Computed values

Compound & Symmetry & System & Functional & Change in cell volume [%] \\
\hline
Li4GeCO6 & C2 & at 12 GPa & r²SCAN & -12.79 \\
β-Si3N4 & - & at 8 GPa & GGA-PBE & -3.159 \\
Ta3HfO8 & R-3 & at 4.5 GPa & GGA-PBEsol & -1.606 \\
MgTe & P63mc & at 1.5 GPa & GGA-PBE & -3.954 \\
Pb6S3Se2Te & P4/mmm & at 2 GPa & GGA-PBEsol & -3.366 \\
ReMoSe3Te & P3m1 & at 3 GPa & rev-vdW-DF2 & -6.238 \\
Cu3In & P-3m1 & at 6 GPa & DFT-LDA & -4.274 \\
Pt2Ge & P63/mmc & at 1.5 GPa & GGA-PBEsol & -0.792 \\
3R-WS2 & - & at 4.5 GPa & PBE+D3(BJ) & -6.327 \\
FeMn2CSn & P4/mmm & at 2 GPa & GGA-PBE & -1.162 \\
K2Na2OI2 & I4/mmm & at 1 GPa & GGA-PBEsol & -4.964 \\
ZnSnO2 & P4mm & at 1 GPa & r2SCAN+D3(BJ) & -2.775 \\
CuO & P42/mmc & at 8 GPa & GGA-PBE & -4.881 \\
NiTi2HfSi4 & Pm & at 15 GPa & GGA-PBEsol & -9.816 \\
SrIBr & P4/nmm & at 1.5 GPa & GGA-PBE & -5.281 \\
hcp Hf & P63/mmc & at 1.5 GPa & GGA-PBEsol & -1.266 \\
SnMgO2 & P4mm & at 2 GPa & PBE+D3(BJ) & -5.726 \\
Li2NbBiSe6 & R-3 & at 3 GPa & GGA-PBEsol & -6.265 \\
CoCdO3 & P4/mmm & at 2 GPa & GGA-PBEsol & -1.138 \\
InLiCs2I6 & P4/mmm & at 1 GPa & GGA-PBEsol & -5.659 \\
In3Ag2Au3Pd4 & P-3m1 & at 3 GPa & r²SCAN & -2.116 \\
NiAg2Cu4 & I4mm & at 12 GPa & GGA-PBEsol & -6.411 \\
AlGa2N3 & P3m1 & at 12 GPa & GGA-PBE & -5.748 \\
ScNbAs2 & P-6m2 & at 7.5 GPa & GGA-PBEsol & -5.264 \\